Formula	Functional	Distance from Cu to the nearest Ta [Å]
single Cu-for-Ta substitution 0.9 Å deep in the N-terminated ε-TaN(10-11) slab	rev-vdW-DF2	2.66